Simulation summary

| Formula | Symmetry | observed | Theory | Magnitude of the exchange splitting of the conduction band edge [eV] | CB to CB+1 separation ΔE at the CBM k-point [eV] | Minimum splitting between the top two valence bands near the VBM [eV] | Minimum eigenvalue of the hole effective-mass tensor [m0] | Largest principal effective mass of holes [m0] | Depth of the highest opposite-spin valence state below the valence band maximum [eV] |
|---|---|---|---|---|---|---|---|---|---|
| CSi | P63 | CSi (4H, P63mc): hole mass 1 m_e (density-of-states) | a calculation of effective masses (r2SCAN on HSE06's structure, without spin-orbit coupling) | 0.00 | 0.70 | 0.00 | 0.46 | 3.77 | 0.00 |
| Cu3Hf2NaO6 | C2/m | - | r²SCAN | 0.00 | 0.99 | 0.00 | 2.84 | 12.02 | 0.00 |